Simulation summary

Task: estimate the scalar-relativistic r²SCAN result for an isolated pair of neutral Cr and Tc atoms (lowest electronic state found, relative to the separate atoms) (remark: not checked against measurements).
Answer: interaction energy (0.25 Å apart) 10538.4 eV, interaction energy (0.3 Å apart) 6926.8 eV, interaction energy (0.35 Å apart) 4622.3 eV, interaction energy (0.4 Å apart) 3220.7 eV, interaction energy (0.45 Å apart) 2311.3 eV and interaction energy (0.5 Å apart) 1693.4 eV

Q: What does PBEsol + Landauer transport give for the C54 TiSi2(001) / 4 atomic planes of bcc Mo(110) / C54 TiSi2(001) junction (listed from the bottom up, matched at 4:11:4 surface cells, strained by up to 2.6%, each crystal's close-packed rows turned from the last one's by 13° then 13°, with a the shortest axis and c the longest) (remark: the same calculation in r2SCAN missed its lab check on sharp joins of pure metals; an idealized interface)?
A: The specific resistance is 2.59 fΩ m², the mean electron reflection probability is 58.0 % and the Landauer conductance per area is 0.2237 ×10¹⁵ S/m².